{"formula": "K2TiSi3O9", "sg": "R3", "xc": "DFT (r2SCAN)", "enthalpy of formation [eV atom⁻¹]": -2.96, "lab value": "K2TiSi3O9 (wadeite, P63/m): formation enthalpy = -4395.1 kJ/mol (298 K, drop-solution calorimetry)"}
{"formula": "AgCdInPo3", "sg": "Cm", "xc": "DFT (r2SCAN)", "enthalpy of formation [eV atom⁻¹]": -0.25}
{"formula": "sodium barium silver hydride NaBaAgH4", "sg": "P3m1", "xc": "DFT (r2SCAN)", "enthalpy of formation [eV atom⁻¹]": -0.32}
{"formula": "pyrochlore Hg2Ni2OF6", "xc": "r2SCAN+rVV10", "enthalpy of formation [eV atom⁻¹]": -1.83}
{"formula": "Cu16NbP15N32", "sg": "I-4", "xc": "hybrid DFT (HSE06)", "enthalpy of formation [eV atom⁻¹]": -0.26}
{"formula": "chalcopyrite CuGaTe2", "sg": "I-42d", "xc": "DFT (r2SCAN)", "enthalpy of formation [eV atom⁻¹]": -0.34, "lab value": "formation enthalpy = -168.2 kJ/mol"}
{"formula": "Zr-W compound Zr5W", "sg": "P-6m2", "xc": "r2SCAN+rVV10", "enthalpy of formation [eV atom⁻¹]": 0.24}
{"formula": "Cu7PdSb8F48", "sg": "C2/m", "xc": "DFT (r2SCAN)", "enthalpy of formation [eV atom⁻¹]": -2.17}
{"formula": "PrSbO4", "sg": "P2_1/c", "xc": "DFT (r2SCAN)", "enthalpy of formation [eV atom⁻¹]": -2.53}
{"formula": "strontium thulium tantalum oxide Sr2TmTaO6", "sg": "P2_1/c", "xc": "DFT (r2SCAN)", "enthalpy of formation [eV atom⁻¹]": -3.52}
{"formula": "strontium vanadium oxide SrVO3", "sg": "P4/mbm", "xc": "r2SCAN+U", "enthalpy of formation [eV atom⁻¹]": -2.95}
{"formula": "molybdenum platinum boride MoPt15B16", "sg": "Cm", "xc": "DFT (r2SCAN)", "enthalpy of formation [eV atom⁻¹]": -0.18}